First-principles data

m-hafnium oxide, Cd_Hf defect, N↑ − N↓ equivalent to 1 μB at q = +1 and 0 μB at q = 0
functional: DD-r2SCAN
remark: the same atoms are lower as another defect; the carrier changes its orbital on the way; the host also self-traps holes; such barriers missed their lab check, and real ones can be far lower
Marcus activation energy for hole capture by the defect in charge state 0: 0.00 eV